DFT results

crystal, system, method, remark, slab HOMO energy vs. vacuum after reaction (any gas-phase product removed) [eV], "E_LUMO − E_vac of the slab after reaction, with any gaseous byproduct removed [eV]", change in outward dipole moment per cell from the pre-reaction to the post-reaction surface (any gaseous product removed) [e Å]
α-cristobalite SiO2(101) with a single-silanol density of 4.9 nm⁻², "reaction Mg-O-H* + AlMe3 → Mg-O-AlMe2* + CH4 (next cycle's ligand exchange; following O-H* + MgCp2 → O-Mg(C5H5)* + CpH and then O-Mg(C5H5)* + H2O → O-Mg(OH)* + CpH; the grafted Mg is bonded to two O and one OH of the surface), slab area 1.63 nm² per cell", r2SCAN+rVV10, the reference surface relaxed to a lower form; the starting fragment isn't quite the equation's; the surface rearranged as it relaxed, -6.53, -1.53, -0.28